Computed values

| Formula | Space group | System | Method | Remark | Net spin on the atom (in its Voronoi cell) [electrons] |
|---|---|---|---|---|---|
| m-HfO₂ | - | Sn–Cu complex (Sn_{Hf}–Cuᵢ), charge 0, spin 1/2, about C1 symmetry, nucleus: Hf with 7 O at 2.02 to 2.26 Å, 3.91 Å from the atom with the most spin | DD-PBE0 on HSE06 geometries | this charge is never the stable one | 0.012 |
| 4H-SiC | P6₃mc, #186 | Si–O complex (Si_{C}–Oᵢ), 4H polytype, charge +1, spin 1/2, on the quasi-cubic site of C, about C1 symmetry, nucleus: Si with 1 O at 1.65 Å and 3 C at 1.85 to 1.86 Å, 2.79 Å from the atom with the most spin | PBEsol on HSE06 geometries | this charge is never the stable one | 0.024 |